With r2SCANh, we obtain for Mg₁₁PtW₁₂O₄₈ [P2] a calculated bandgap energy of 1.67 eV.

With r2SCAN+rVV10, we obtain for RbPt₂IrSe₆ [P3̄1m] a K0 of 31 GPa.

With r2SCAN (on a learned potential's structures, which DFT didn't relax again where its forces were small, with any size correction from that potential's own relaxations), we obtain for Ca₃(AsO₄)₂ [R3̄c] (ion: Cu, by: interstitial, directions: 1) a copper interstitial migration energy along the most favorable pathway of 3.25 eV.

Calculations on Sr3Y4O9 [C2/m] with HSE06 yield a heat of formation of -3.32 eV per atom.

With r2SCAN, we obtain for LiTcO₄ [P1̄] a calculated bandgap energy of 3.75 eV.

With r2SCANh, we obtain for Si16C15N [Pm] a crystallographic density Dx of 3.24 g/cm^3 and an E_hull (compound itself excluded from the hull) of 65 meV per atom.

With r2SCAN, we obtain for Pb₃Ge₂Se₆ [R3̄c] a volume per atom of 28.8 Å³ per atom.

With r2SCAN+rVV10, we obtain for Cu₃In₂GaSe₆ [C2] a surface selenium vacancy formation energy of 1.73 eV.

With a fit to the RPA's screening (on r2SCAN's bands), we obtain for NaNdS₂ [R3̄m] an inverse screening radius of 1.21 Å⁻¹.

Calculations on Cu3Be8Si [P3m1] with r2SCAN yield a volume per atom of 9.0 Å³ per atom.

With r2SCAN, we obtain for Y₃Rh₈Ga₃ [Pm3̄m] a volume per atom of 17.6 Å³ per atom.

With r2SCAN, we obtain for Sc₅Hf₅C₂N₈ [Cmmm] a magnetic moment per atom of 0.00 Bohr magnetons per atom.

With r2SCAN+U, we obtain for MoTeO₆ [P321] a crystallographic density Dx of 4.74 g/cm^3 and an E_hull (compound itself excluded from the hull) of 26 meV per atom.

With r2SCAN+rVV10, we obtain for Sr₈O₇ [Cmme] a G-modulus of 51 GPa and a modulus of elasticity in tension of 125 GPa.

With G0W0@r2SCAN (with r2SCAN's spin-orbit coupling added), we obtain for KNaBi2Se4 [P2/m] a calculated lowest direct energy gap at the G0W0 level including spin–orbit interaction of 1.59 eV and a calculated difference between the direct and fundamental band gaps (G0W0+SOC) of 0.22 eV.

With r2SCAN+rVV10, we obtain for a neutral S vacancy (VS) in Ca₃Be₂As₂S₂ [R3̄m] (S-rich) a formation enthalpy of 5.39 eV.

With r2SCAN, we obtain for a defect chalcopyrite CdAl₂S₄(211) slab [I4̄] a surface energy γ of 0.68 J m-2.

With r2SCAN+rVV10, we obtain for NaW₃S₇ [P1] a crystallographic density Dx of 5.14 g/cm^3, an E_hull (compound itself excluded from the hull) of 53 meV per atom and a cohesion energy of 5.23 eV per atom.

Calculations on the (001) surface of CaFeO3 [P21/c] with r2SCAN yield a surface energy γ of 1.21 J m-2.

Calculations on a neutral In vacancy in Zr7RhInAl [P4/mmm] with r2SCAN yield a vacancy-induced change in total magnetic moment of 0.00 Bohr magnetons.

With r2SCAN+rVV10, we obtain for Pb₃MgS₄ [R3̄m] a G-modulus of 33 GPa and a modulus of elasticity in tension of 84 GPa.

With r2SCAN+rVV10, we obtain for a PaOI₃(201) slab [Pnma] a surface energy γ of 0.12 J m-2.

Calculations on the (110) surface of Co5Rh16Ge7 [P4/mmm] (slab: large) with r2SCAN yield an E_ads(N) from r2SCAN of -0.30 eV, an E_ads(O) from r2SCAN of 0.18 eV and a nitrogen adsorption energy minus oxygen adsorption energy with the r2SCAN meta-GGA functional of -0.48 eV.

Calculations on a PrPt₂(100) slab [Fd3̄m] with r2SCAN yield a surface energy γ of 1.41 J m-2.